DFT results

r2SCAN+D3 predicts that amorphous Ge₁₈As₁₅Te₄₄.₉Se₂₂.₁ (remark: a learned potential made the glass) has a formation energy per atom of 0.0132 eV per atom.
r²SCAN gives amorphous Sb₅₀Se₅₀ (remark: a learned potential made the glass) a static relative permittivity of 27.4.